{"compound": "yttrium platinum antimonide (YPtSb)", "space_group": "F-43m, #216", "method": "HSEsol", "net magnetization [Bohr magnetons per atom]": 0.00}
{"compound": "SrZn2Sb2", "space_group": "Pnma, #62", "method": "r2SCAN+rVV10", "net magnetization [Bohr magnetons per atom]": 0.00}
{"compound": "Zr3TiTe4", "space_group": "P-6m2", "method": "r2SCAN", "net magnetization [Bohr magnetons per atom]": 0.00}
{"compound": "orthorhombic gadolinium ferrite", "expt.": "saturation moment per atom = 0.0098 μB (orthoferrite, in a saturating field, weak ferromagnetic moment of canted antiferromagnet)", "method": "r2SCAN+U", "remark": "the magnetic order is undecided", "net magnetization [Bohr magnetons per atom]": 0.00}